First-principles data

anatase-type SnO₂(110) slab, thickness t = 5.7 Å | HSE06@PBE | CBM depth below vacuum: 4.99 eV [experiment: SnO2 (P42/mnm): electron affinity = 4.8 eV]
trirutile MgSb₂O₆(100) slab, thickness t = 7.0 Å | r2SCAN+D4 | CBM depth below vacuum: 6.19 eV
m-GaTe, sheet, 2-layer | LDA | CBM depth below vacuum: 3.84 eV
H2NiO2 (P-3m1), sheet, 2 layers | LDA+U | CBM depth below vacuum: 1.39 eV
tetragonal ZrO₂(100) slab, thickness t = 5.4 Å | PBEsol | CBM depth below vacuum: 2.18 eV [experiment: ZrO2 (phase not stated): electron affinity = 2.4 eV]
orthorhombic SbVTe₄(100) slab (Pmn2₁, orthorhombic), thickness t = 3.6 Å | PBEsol | CBM depth below vacuum: 4.41 eV
β-GaS, sheet, 1L nanosheet | r2SCAN+D3(BJ) | CBM depth below vacuum: 3.63 eV
trigonal Pb₃C₂Ge(112̄0) slab (P3m1, trigonal), thickness t = 4.0 Å | r2SCAN | CBM depth below vacuum: 4.17 eV
BiTeCl (P63mc), sheet, 1 layer | LDA (remark: doubtful) | CBM depth below vacuum: 5.34 eV
orthorhombic ordered Sc₀.₆Al₀.₄N(010) slab (Immm, orthorhombic), thickness t = 6.6 Å | WC | CBM depth below vacuum: 2.94 eV
monoclinic HfSSe (P2₁/m, monoclinic), sheet, 3-layer | r2SCAN+D3(BJ) | CBM depth below vacuum: 5.04 eV
rhombohedral ordered Mg₀.₅Zn₀.₅O(101̄0) slab (R3̄m, rhombohedral), thickness t = 4.3 Å | PBEsol | CBM depth below vacuum: 3.22 eV
CdZnTe2 (P3m1), (11-20) surface, 6.8 Å film | PBE+D3(BJ) | CBM depth below vacuum: 3.61 eV
RuTeSe (Pmn21), (010) surface, 18.5 Å film | PBEsol | CBM depth below vacuum: 4.61 eV
SrAl2Si2 (P-3m1), (11-20) surface, 8.4 Å film | PBEsol | CBM depth below vacuum: 3.29 eV
ordered GeS₀.₅Se₀.₅, neutral Se-site vacancy in a sheet, supercell size: 32 atoms | PBE (remark: doubtful) | CBM depth below vacuum: 3.72 eV
CdHgZnTe₃, (010) film, ~9 Å thick ({100} of the parent tetragonal lattice), outermost Te replaced by Se | RPBE | CBM depth below vacuum: 4.40 eV
wurtzite GaP(101̄0) slab, thickness t = 10.1 Å | PBE | CBM depth below vacuum: 3.79 eV [experiment: GaP (F-43m): electron affinity = 3.7 eV]
rhombohedral BiAsSeTe₂ (R3m, rhombohedral), sheet, 1L nanosheet | r2SCAN (remark: doubtful) | CBM depth below vacuum: 4.29 eV
ordered In₀.₅Ga₀.₅S, sheet | PBE+D3 (remark: doubtful) | CBM depth below vacuum: 4.46 eV
CsGaS₂-mC16(001) slab, thickness t = 8.3 Å | PBEsol+D3 | CBM depth below vacuum: 2.25 eV
WSSe (R3m), sheet, 2 layers | rSCAN (remark: doubtful) | CBM depth below vacuum: 3.39 eV
monoclinic ordered Ga₀.₄Al₀.₆As(112̄0) slab (Cm, monoclinic), thickness t = 4.0 Å | SCAN | CBM depth below vacuum: 3.66 eV
monoclinic B₄N₃P(010) slab (Cm, monoclinic), thickness t = 6.8 Å | PBE | CBM depth below vacuum: 4.47 eV